First-principles data

Calculations on CaZnTe2 [P-31m] with AM05 (remark: doubtful: the cell and its end members may not have kept one structure) yield an energy of mixing from CaTe and ZnTe in the P63/mmc structure of 80.86 meV/atom.
With AM05, we obtain for Ca2ZnTe3 [P6_322] (remark: doubtful: the cell and its end members may not have kept one structure) an energy of mixing from CaTe and ZnTe in the P63/mmc structure of 79.21 meV/atom.